At the DFT-PBEsol level, Ba2TeSe2 [I4/mmm, no. 139] shows a volume of 33.3 Å³ per atom.

At the MACE-MPA-0 (machine-learned potential) level, Ce2TiO6 [P-3m1, no. 164] (remark: without LO-TO splitting) shows a top optical phonon of 556 cm⁻¹.

According to DFT-PBEsol, Zn2Sb2O7 [C2/m, no. 12] (uniaxial [001] strain of +2.4%) has a mean electron mass of 0.26 electron masses.

According to r2SCAN+D3(BJ), AsSeF [P21, no. 4] has a volume of 20.9 Å³ per atom.

According to DFT-r2SCAN, Sr4CaZn [P4/mmm, no. 123] has a volume of 44.5 Å³ per atom.

According to r2SCAN+D3(BJ), HfSSe [P2] has a volume of 29.1 Å³ per atom.

At the DFT-HSE06 level, BaHfSb2O8 [P-3m1, no. 164] shows an energy of formation of -2.14 eV per atom.

According to DFT-r2SCAN, CrPt [P4/mmm] (-3% uniaxial strain along [001], other dimensions held) has a net moment of 0.00 μB per atom.

According to LDA+U, Co2PdSiO4 [Fmm2, no. 42] has a largest spin moment on one atom of 2.515 μB.

According to DFT-r2SCAN, Cs2CuAsCl6 [Fm-3m, no. 225] has a bulk modulus of 37 GPa.

According to DFT-r2SCAN, TiW2NiSi4 [Pm] (+1.2% uniaxial strain along [010]) has a density of states within about 0.2 eV of the Fermi level of 0.611 states/eV per atom.

According to DFT-r2SCAN, HfNb3O8 [R-3m, no. 166] has a volume of 10.4 Å³ per atom.

According to DFT-r2SCAN, BaLa2O4 [Cmcm, no. 63] (uniaxial [100] strain of +0.75%) has a lattice constant a of 3.656 Å, a lattice constant b of 12.00 Å, a lattice constant c of 11.76 Å, a density of 6.171 g/cm³, a mean distance to the nearest neighbour of 2.443 Å and a shortest distance from La to its first shell of neighbours of 2.357 Å.

According to DFT (LDA), AgPtCu2 [P2/c] (+2% biaxial strain in the (001) plane) has a theoretical band gap of 0.00 eV.

According to rVV10, carbon diselenide (CSe2) [P42/mnm, no. 136] has a hole mass (harmonic mean over directions) of 1.323 m_e.

At the DFT (LDA) level, potassium cyanide (KCN) [Cc, no. 9] (external pressure of 1.5 GPa) shows a volume of 18.8 Å³ per atom.